Simulation summary

Pd solute at the Σ3 (112)[1-10] STGB in fcc Rh, lowest-energy site, one solute atom per 0.71 nm²
functional: r²SCAN
nearest Rh neighbour distance from the Pd solute: 2.67 angstrom
Bader charge of solute Pd: -0.07 e
V_Voronoi of the Pd solute: 15.2 Å3